* Rh (Fm3̄m, #225), Cu_Rh-C_i pair, 108-site supercell: RPBE on rescaled r2SCAN geometries (remark: not checked against measurements; only an order of magnitude, with no vibrational entropy) log10 of the equilibrium pairing constant (the pairs' concentration over the product of the lone atoms', all per host atom, in dilute solution at 100 °C) 2.8, log10 of the equilibrium pairing constant (the pairs' concentration over the product of the lone atoms', all per host atom, in dilute solution at 400 °C) 2.1
* Ir (Fm-3m), Ru-O pair (Ru on Ir's site and O off-centre on a vacant Ir site), 108-site supercell: RPBE on rescaled r2SCAN geometries (remark: not checked against measurements; may include binding to the vacancy beside O; only an order of magnitude, with no vibrational entropy) log10 of the equilibrium pairing constant (the pairs' concentration over the product of the lone atoms', all per host atom, in dilute solution at 100 °C) 3.4, log10 of the equilibrium pairing constant (the pairs' concentration over the product of the lone atoms', all per host atom, in dilute solution at 400 °C) 2.1
* NiSi (Pnma, #62), Ga–O complex, with Ga substituting for Si and O sitting off-center in the Ni vacancy,, MnP type structure, 96-site supercell: r²SCAN (remark: not checked against measurements; may include binding to the vacancy beside O; only an order of magnitude, with no vibrational entropy) log10 of the equilibrium pairing constant (the pairs' concentration over the product of the lone atoms', all per host atom, in dilute solution at 100 °C) 3.1, log10 of the equilibrium pairing constant (the pairs' concentration over the product of the lone atoms', all per host atom, in dilute solution at 400 °C) 2.1
* ruthenium (Ru) (P6₃/mmc, #194), defect pair of copper and off-center fluorine, each replacing one ruthenium atom,, 96-atom host supercell: PBEsol on rescaled r2SCAN geometries (remark: not checked against measurements; may include binding to the vacancy beside F; only an order of magnitude, with no vibrational entropy) log10 of the equilibrium pairing constant (the pairs' concentration over the product of the lone atoms', all per host atom, in dilute solution at 100 °C) 7.2, log10 of the equilibrium pairing constant (the pairs' concentration over the product of the lone atoms', all per host atom, in dilute solution at 400 °C) 4.3